Simulation summary

Compound; Symmetry; System; Functional; Remark; Result; observed
PtSnS2Se2; C2/m, #12; nanosheet, 1-layer slab; r²SCAN+rVV10+SOC; -; computed minimum vertical band gap 1.403 eV; -
Ga4ScAl3P8; Fmm2; -; SCAN; doubtful: it includes the strain energy of another functional's geometry; ΔHf -0.63 eV per atom; -
ordered GaTe0.25Se0.75; P3m1, #156; -; PBE+D3(BJ); -; "computed largest energy gap near the Fermi level 0.533 eV; computed E_LUMO − E_HOMO 0.533 eV"; -
AgC; P63/mmc, #194; -; DFT-r2SCAN; -; "D_calc 6.497 g/cc; mean distance to the closest neighbouring atom 1.946 Å; mean separation ⟨d⟩ between carbon and its 2 closest neighbors 1.298 Å"; -
ordered CdSe0.1S0.1Te0.8; Pm, #6; -; PW91; -; harmonic mean of the directional hole effective masses 0.150 m₀; -
ordered PtGe0.5Si0.5; Pmc21, #26; -; DFT-PBE; -; "lattice parameter a 3.700 Å; b-axis lattice constant 6.081 Å; lattice parameter c 5.742 Å; D_calc 12.62 g/cc; mean distance to the closest neighbouring atom 2.450 Å; closest atom–atom distance 2.405 Å"; -
ordered Mg0.5Cd0.5Se(10-10) slab; P63mc, #186; 11.2 Å thick layer; HSE06@PBE; -; computed bandgap energy 1.99 eV; -
L10 FeNi(110) slab; P4/mmm, #123; 10.7 Å thick layer; DFT (LDA); -; total magnetic moment per atom 1.66 μB per atom; -
Ti8CN3; Cmmm; (100) surface, 10.4 Å film; DFT-PBEsol; -; computed bandgap energy 0.00 eV; -
NiSi2(100) slab; I4/mcm, #140; 8.2 Å thick layer; DFT-PBEsol; -; work function φ 4.94 eV; NiSi2 (Fm-3m): work function 5.03 eV
CdAgLi2(110) slab; F-43m, #216; 6.9 Å thick layer; DFT-PBE; doubtful; near-Fermi-level density of states (DOS, window half-width ≈ 0.2 eV) 0.449 states/eV per atom; -
CdP4; P21/c; (010) surface, 10.2 Å film; DFT-HSE06; doubtful: the cells may differ in a second way, such as a distortion that only some of them made, so their differences needn't come from the stated change; computed minimum vertical band gap 1.062 eV; bulk CdP4 (monoclinic, P21/c): optical gap 1.0 eV (polycrystal, 300 K, optical absorption edge)
ordered Cs0.25Rb1.75O; P-43m, #215; -; MACE-MPA-0 (machine-learned potential); -; V/N 27.1 Å³/atom; -
PdAuSn8; C222; -; r²SCAN+rVV10; -; V/N 24.3 Å³/atom; -
SnPb2O3; P21/m, #11; nanosheet, 2 monolayers; rev-vdW-DF2; -; cleaving energy 0.33 J/m²; -
wurtzite HgS; P63mc; neutral Ar interstitial, 36-atom cell, S-rich; WC; doubtful: it includes the strain energy of another functional's geometry; formation energy 2.22 eV; -
ordered Hg0.5Zn0.5S0.5Se0.5; R3m, #160; -; MACE-MPA-0 (machine-learned potential); -; ΔHf -0.45 eV per atom; -
CsKAg2TiTe4; Pma2; -; PET-OMat-S+D3(BJ) (machine-learned potential); -; "G_VRH 10.09 GPa; Hill-averaged Young's modulus 26.39 GPa; highest Γ-point phonon frequency of the simulation cell 276.9 cm^-1; enthalpy of mixing ΔH_mix from the P42/mcm end members Cs2Ag2TiTe4 and K2Ag2TiTe4 6.215 meV/atom; Poisson's ratio from the Hill-averaged bulk and shear moduli 0.307; longitudinal wave speed cL in a polycrystal 2.618 km/s"; -
B2 AlCo(110) slab; -; 11.9 Å thick layer; DFT-PBEsol; -; computed bandgap energy 0.00 eV; bulk AlCo (Pm-3m): band gap 0 eV (metallic, no gap)
Al3Ga3N5P; P3m1, #156; Pb incorporated on the Al sublattice (site 2 of 3), site fraction 1/9; optB88-vdW; -; substitutional energy 5.22 eV; -
BAlN2(11-20) slab; P3m1, #156; 7.1 Å thick layer; PBE+D3(BJ); -; CBM depth below vacuum 2.51 eV; -
ordered Zn0.375Hg0.125Cd0.5Te; C2, #5; -; DFT-PBEsol; -; ΔHf -0.35 eV per atom; -
InGa2Al3P6; Cm; neutral In-on-Ga antisite (site 2 of 2), 36-atom cell, from the pure elements; MACE-MPA-0 (machine-learned potential); -; formation energy 0.55 eV; -
IrCoGeSi; -; (100) film, about 14 Å thick (on the ordered crystal's own axes), with Ta for the outermost Ge; DFT-r2SCAN; -; near-Fermi-level density of states (DOS, window half-width ≈ 0.2 eV) 0.426 states/eV per atom; -
CdPO3; R3, #146; -; PBE+D3(BJ); -; ΔHf -1.43 eV per atom; -
Rh6MgAs4; P-6m2, #187; Fe incorporated on the Rh sublattice (4-fold site), site fraction 1/18; DFT-r2SCAN; -; near-Fermi-level density of states (DOS, window half-width ≈ 0.4 eV) 0.472 states/eV per atom; -
ordered Cd0.25Mg0.5Hg0.25S0.25Te0.75; Pmm2, #25; -; MACE-MPA-0 (machine-learned potential); -; "polycrystalline transverse sound velocity 1.693 km/s; elastic Debye temperature θD 175.9 K"; -
ordered Ga0.5Al0.5Bi(11-20) slab; P3m1, #156; 6.7 Å thick layer; PBE+D3; doubtful: it includes the strain energy of another functional's geometry; specific surface energy 0.46 J/m²; -
ordered Mg0.5Zn0.5O(010) slab; Cmmm, #65; 3.9 Å thick layer; DFT-r2SCAN; -; specific surface energy 3.58 J/m²; -
Pt2Mo-type Ni2Mo(001) slab; Immm, #71; 3.8 Å thick layer; DFT-PBE; doubtful: it includes the strain energy of another functional's geometry; specific surface energy 2.56 J/m²; -
CdO; -; (10-10) slab, thickness of about 12 Å, with substitution of the outermost Cd by Mg; HSE06@PBE; -; ionisation energy 6.25 eV; -
Mo2N; R-3m, #166; -; DFT-PBEsol; -; "near-Fermi-level density of states (DOS, window half-width ≈ 0.2 eV) 0.566 states/eV per atom; average Fermi velocity 4.118 10⁵ m/s"; -